Calculated properties

| formula | system | theory | remark | result |
|---|---|---|---|---|
| thermal ALD of NiAl on Al/Ni-terminated NiAl(110) from Ni(iPr-amd)2, then AlH3(N(CH3)3) | doses: 10 Pa for 2 s then 100 Pa for 10 s, with 5 s purges, iPr-amd: N,N'-diisopropylacetamidinate | a mean-field microkinetic model on optB88-vdW//rev-vdW-DF2 (worse than guessing on published processes) | this model missed its lab check; the precursor already loosens a ligand as it lands; the model has no sink for the precursor's carbon, so any that stays limits growth; the cycles deposit an excess of the co-reactant's metal, with solid AlN favoured; the co-reactant alone keeps depositing its own metal | net Al deposition per ALD cycle at 100 °C 170000 atoms/nm²; net Ni deposition per ALD cycle at 100 °C 0.00 atoms/nm²; net Al deposition per ALD cycle at 200 °C 5.1e+06 atoms/nm²; net Ni deposition per ALD cycle at 200 °C 0.00 atoms/nm² |
| thermal ALD of CuAl on Al/Cu-terminated η2-CuAl(001) (axes b < c < a) from Cu(P(CH3)3)Cp, then Al(CH3)2Cl, then H2 | doses: 10 Pa for 2 s then 100 Pa for 10 s then 100 Pa for 10 s, with 5 s purges | a mean-field microkinetic model on rev-vdW-DF2 (worse than guessing on published processes) | this model missed its lab check; the precursor already loosens a ligand as it lands; the model has no sink for the precursor's carbon, so any that stays limits growth; saturation is unsure, as dense layers rebuild the surface; no growth of CuAl, with solid C favoured; that may be false, as this functional puts deposition too far uphill; a gap in growth may be false, as a full layer can jam in the model | net Al deposition per ALD cycle at 100 °C 0.00 atoms/nm²; net Cu deposition per ALD cycle at 100 °C 0.012 atoms/nm² |